When Nd(S$_{2}$O$_{7}$)(HSO$_{4}$) (P2$_{1}$/c) is calculated with r2SCAN, the density-of-states mass of conduction electrons is 4.4 m_0, the conduction-band effective DOS at room temperature is 2.3e+20 cm⁻³, the gap to the next-higher conduction band is 0.00 eV, the hole effective mass is 11 m_0, the hole density-of-states effective mass is 11 m_0 and the effective density of states in the valence band at room temperature is 9e+20 cm⁻³.
When Li$_{2}$MnNpS$_{4}$ (P2/m) is calculated with r2SCAN, the density-of-states mass of conduction electrons is 14 m_0, the conduction-band effective DOS at room temperature is 1.2e+21 cm⁻³, the E(next same-spin CB) − E(lowest CB) is 0.01 eV, the hole effective mass is 1.4 m_0, the hole density-of-states effective mass is 2.7 m_0 and the effective density of states in the valence band at room temperature is 1.1e+20 cm⁻³.
We ran r2SCAN on YNb$_{2}$O$_{5}$N (P1) and found that its density-of-states mass of conduction electrons is 9.8 m_0, its conduction-band effective DOS at room temperature is 7.7e+20 cm⁻³, its gap to the next-higher conduction band is 0.01 eV, its hole effective mass is 6.6 m_0, its hole density-of-states effective mass is 4.9 m_0 and its effective density of states in the valence band at room temperature is 2.8e+20 cm⁻³.
We ran r²SCAN+U on Na$_{2}$LiMoCl$_{6}$ (R3) and found that its density-of-states mass of conduction electrons is 6.2 m_0, its conduction-band effective DOS at room temperature is 3.8e+20 cm⁻³, its E(next same-spin CB) − E(lowest CB) is 0.03 eV, its energy of the opposite-spin conduction band minimum above the CBM is 0.54 eV, its hole effective mass is 2.6 m_0 and its hole density-of-states effective mass is 3.4 m_0.
We ran r²SCAN+rVV10 on RbYbI$_{3}$ (Pnma) and found that its density-of-states mass of conduction electrons is 0.80 m_0, its conduction-band effective DOS at room temperature is 1.8e+19 cm⁻³, its gap to the next-higher conduction band is 0.00 eV and its E(VB) − E(VB−1) is 0.00 eV.
We ran r²SCAN+rVV10 on palladium(II) bromide (PdBr$_{2}$) (C2/c) and found that its density-of-states mass of conduction electrons is 1.4 m_0, its conduction-band effective DOS at room temperature is 4.3e+19 cm⁻³, its gap to the next-higher conduction band is 0.00 eV, its hole effective mass is 1.7 m_0, its hole density-of-states effective mass is 1.8 m_0 and its effective density of states in the valence band at room temperature is 6.1e+19 cm⁻³.
When C22H24S2 (P-1) is calculated with r²SCAN+rVV10, the density-of-states mass of conduction electrons is 5.4 m_0, the conduction-band effective DOS at room temperature is 3.1e+20 cm⁻³, the gap to the next-higher conduction band is 0.57 eV, the hole effective mass is 3.6 m_0, the hole density-of-states effective mass is 7.1 m_0 and the effective density of states in the valence band at room temperature is 4.8e+20 cm⁻³.
When EuNi2V2O8 (R-3) is calculated with r²SCAN+U, the density-of-states mass of conduction electrons is 11 m_0, the conduction-band effective DOS at room temperature is 8.8e+20 cm⁻³, the E(next same-spin CB) − E(lowest CB) is 0.22 eV, the energy of the opposite-spin conduction band minimum above the CBM is 0.07 eV, the hole density-of-states effective mass is 36 m_0 and the effective density of states in the valence band at room temperature is 5.4e+21 cm⁻³.